Calculated properties

[r²SCAN+rVV10] bare β-Si3N4(0001), etch step CF4(g) → CF2 (on 1 N) + 2 F (each on 1 Si), with the surface's Si-N formed (CF4 breaking its C-F bond), 1.50 nm² cell (remark: the surface is metastable, as it has a lower form): Bader charge of the reacting Si atom at the transition state = 3.05 e, Bader charge of the reacting N atom at the transition state = -2.26 e, Bader charge of the reacting C atom at the transition state = 2.38 e, Bader charge of the reacting F atom at the transition state = -0.85 e